Computed values

Q: What does r2SCAN+rVV10 give for the reaction SnCl2(g) + H* → SnHCl2* (insertion in a surface bond) at a surface Si atom on H-saturated Si(001)-(2×1) surface (2.36 nm² surface cell)?
A: The length of the newly formed Sn–Si bond in the product is 2.57 Å and the length of the newly formed Sn–H bond in the product is 1.71 Å.